DFT results

BiB3O6 (P21)
functional: HSE06
computed minimum vertical gap between the valence and conduction bands: 5.67 eV

orthorhombic Bi2MgO6 (Pbcn), temperature: 300, grain: 50
functional: r2SCAN
κ_L,c(300 K) from DFT (r2SCAN) + phonon BTE: 11.77 W m-1 K-1
r2SCAN lattice thermal conductivity for 50 nm grains normalized to the bulk value at 300 K: 42 %

CaFe2O4-type BaLa2O4
functional: SCAN
magnetic moment: 0.00 Bohr magnetons per atom

hexagonal CrTc2C2(20-25) surface (P63/mmc), spin-unpolarized
functional: PBEsol
E_surf: 3.61 J m-2